First-principles data

At the MACE-MPA-0 (machine-learned potential) level, CaBi2O6 in #162 (-1% (0001) biaxial strain) shows a frequency of the lowest Γ-point optical mode (negative values denote imaginary frequencies) of 66.41 cm^-1.